{"compound": "TaWMo2P4", "space_group": "Pmm2", "method": "AM05", "near-Fermi-level density of states (DOS, window half-width ≈ 0.2 eV) [states/eV per atom]": 0.447}
{"compound": "NbV2RuN4", "space_group": "P3m1, No. 156", "method": "GGA-PBEsol", "near-Fermi-level density of states (DOS, window half-width ≈ 0.2 eV) [states/eV per atom]": 0.559, "Voigt–Reuss–Hill shear modulus [GPa]": 189.4, "VRH Young's modulus [GPa]": 479.5, "stiffness matrix element C11 [GPa]": 537.9, "stiffness matrix element C12 [GPa]": 204.1, "stiffness matrix element C13 [GPa]": 215.2}
{"compound": "Ba2TiNbO6", "space_group": "Fm-3m, No. 225", "system": "4 GPa", "method": "LDA", "near-Fermi-level density of states (DOS, window half-width ≈ 0.2 eV) [states/eV per atom]": 0.207}
{"compound": "PdPt", "space_group": "C2/m, No. 12", "method": "vdW-DF-C09", "near-Fermi-level density of states (DOS, window half-width ≈ 0.2 eV) [states/eV per atom]": 1.889, "mean Fermi velocity ⟨vF⟩ [10⁵ m/s]": 2.949}
{"compound": "MoPd2", "space_group": "I4/mmm, No. 139", "method": "HSEsol", "near-Fermi-level density of states (DOS, window half-width ≈ 0.2 eV) [states/eV per atom]": 0.521, "mean Fermi velocity ⟨vF⟩ [10⁵ m/s]": 2.954}
{"compound": "SbRh3", "space_group": "Pm-3m, No. 221", "method": "vdW-DF3-opt2", "near-Fermi-level density of states (DOS, window half-width ≈ 0.2 eV) [states/eV per atom]": 0.581, "mean Fermi velocity ⟨vF⟩ [10⁵ m/s]": 3.259}
{"compound": "PdAuAgIn", "space_group": "P4_2/mmc, No. 131", "method": "r²SCAN", "near-Fermi-level density of states (DOS, window half-width ≈ 0.2 eV) [states/eV per atom]": 0.344}
{"compound": "Ti2ZrS4Se2", "space_group": "P3m1", "system": "+1% biaxial strain in the (0001) plane", "method": "rVV10", "near-Fermi-level density of states (DOS, window half-width ≈ 0.2 eV) [states/eV per atom]": 0.209, "elastic strain energy [meV atom⁻¹]": 1.749, "average in-plane stress (tensile positive) [GPa]": 1.301}